First-principles data

formula  system  theory  remark  bulk energy of the parent phase with respect to monoclinic P21/c bulk [meV per cation]
isolated HfO2(011) slab of 5 cation layers cleaved from the bulk polar orthorhombic Pmn21 phase  indexed on a 3.4 × 5.1 × 3.8 Å cell, with 2 H2O taken up on each face per 43 Å² cell, faces named by its polarization as cut  one-shot HSE06 on r2SCAN+rVV10 orbitals and geometries  not checked against measurements  136.2